Calculated properties

* bare TiN(100), Cl atom (bonded to Ti of the surface) of reacted SiH2Cl2 (split into ClH2Si (on Ti) and Cl (on Ti)), coverage 0.86 per nm²: r²SCAN+rVV10 (remark: other products may be lower) Cl–Ti(surf) bond length 2.35 angstrom, height relative to the topmost heavy atom of the surface before adsorption 2.4 angstrom
* bare (001) surface of C54-TiSi2, Cl atom (bonded to Ti of the surface) of reacted TaCl5 (split into Cl4Ta (on Si and Ti) and Cl (on Ti)), coverage 0.64 per nm²: r²SCAN+rVV10 (remark: the thin slab distorts; the surface is metastable, as it has a lower form; other products may be lower) Cl–Ti(surf) bond length 2.26 angstrom, height relative to the topmost heavy atom of the surface before adsorption 2.4 angstrom
* bare, unpassivated NiSi(010) (space group No. 62, Pnma setting, b shortest), Cl atom (in Cl3Ti; bonded to Ti, and to Si of the surface; one of 2 alike) of reacted TiCl4 (split into Cl3Ti (on Ni and Si) and Cl (on Si)), coverage 0.89 per nm²: r²SCAN+rVV10 (remark: the thin slab distorts; the surface is metastable, as it has a lower form; other products may be lower) d(Cl–Ti) 2.56 angstrom, Cl–Si(surf) bond length 2.20 angstrom, height relative to the topmost heavy atom of the surface before adsorption 2.1 angstrom
* bare Ir(111) surface, Cl atom (in Cl2Ti; bonded to Ti, and to Ir of the surface) of the adsorbed product of the step TiCl3* → TiCl2* + Cl* (earlier: TiCl4 dissociates at its bond to Cl), coverage 0.98 per nm²: r²SCAN+rVV10 (remark: the product may have lower forms) d(Cl–Ti) 2.31 angstrom, Cl–Ir(surf) bond length 2.53 angstrom, height relative to the topmost heavy atom of the surface before adsorption 2.6 angstrom
* hydroxylated monoclinic HfO2(-111), with 2.3 terminal OH and 2.3 bridging OH per nm², Cl atom (bonded to Ti; one of 2 alike) of intact adsorbed TiCl4, coverage 0.76 per nm²: r²SCAN+rVV10 (remark: a bond of the surface opens) d(Cl–Ti) 2.26 angstrom, height relative to the topmost heavy atom of the surface before adsorption 1.2 angstrom
* bare RuAl(110) surface, Cl atom (in Cl3Ti; bonded to Ti, and to Ru of the surface; one of 3 alike) of reacted TiCl4 (split into Cl3Ti (on Al and Ru) and Cl (on Al and Ru)), coverage 1.00 per nm²: r²SCAN+rVV10 (remark: other products may be lower) d(Cl–Ti) 2.36 angstrom, Cl–Ru(surf) bond length 2.55 angstrom, height relative to the topmost heavy atom of the surface before adsorption 2.6 angstrom
* bare Mo(110) surface, Cl atom (bonded to Ti, and to Mo of the surface; one of 2 alike) of intact adsorbed TiCl4, coverage 0.89 per nm²: r²SCAN+rVV10 (remark: partly dissociated, with a bond stretched by over 18%; at best metastable, as a reacted form is lower) d(Cl–Ti) 2.38 angstrom, Cl–Mo(surf) bond length 2.55 angstrom, height relative to the topmost heavy atom of the surface before adsorption 2.7 angstrom